Simulation summary

r2SCAN meta-GGA gives Pr$_2$Fe$_2$O$_3$Se$_2$ [I4/mmm, #139] a density of states within about 0.2 eV of the Fermi level of 0.396 states/eV per atom, a spin polarisation near the Fermi level of -18.98 % and a largest spin moment on one atom of 3.524 μB.